## V_O + SH complex near the a-Al₂O₃/a-InGaZnO₄ interface, at a depth of 0.6 Å in amorphous Al₂O₃ from interface 1
HISS results
remark: one site in one model; a lower structure may be missing; the passivant doesn't stay bonded at the defect; its depth differs with its charge; not checked against measurements
binding energy of SH at the defect relative to a free SH radical (positive if bound), same charge +2 before and after: -0.84 eV

## Ga dangling bond with three N back-bonds and added SH near the SiO₂ interface on the polar faces of Al₀.₂₅Ga₀.₇₅N, Al₀.₂₅Ga₀.₇₅N side of interface 1 with SiO₂ (Al₀.₂₅Ga₀.₇₅N(0001), metal polarity), distance 0.6 Å
HSE06 hybrid DFT results
remark: one site in one model; the site was built around H, so may be tight; a lower structure may be missing; the passivant also bonds to other atoms; a nearby site is lower; a lower state of another sort isn't counted; its depth differs with its charge; not checked against measurements
binding energy of SH at the defect relative to a free SH radical (positive if bound), same charge 0 before and after: 2.55 eV
Eb (>0 bound, free SH radical reference) at midgap EF of Al₀.₂₅Ga₀.₇₅N: 1.33 eV
ΔEb (positive if bound) relative to a free SH radical for EF = E_CBM(Al₀.₂₅Ga₀.₇₅N): 2.55 eV